DFT results

intermetallic Mn$_{2}$Au$_{4}$Zn$_{3}$ (C2/m, No. 12) by HISS → magnetization M 1.03 Bohr magnetons per atom